Computed values

1. CuGa2Al3O8 (space group Cm): SevenNet-l3i5 (machine-learned potential) lowest zone-center optical phonon frequency (negative if imaginary) -42.55 cm^-1
2. Sn4PbSTe4 (space group R3m): PBE (remark: doubtful: the gap is so narrow that the bands may be inverted) conduction-band effective mass 0.16 mₑ
3. Mg2CdZnS4 (space group I-42m), -2.4% biaxial strain in the (001) plane: PBEsol calculated VBM–CBM gap 2.15 eV
4. Ta4BC (space group I422): PBE calculated VBM–CBM gap 0.00 eV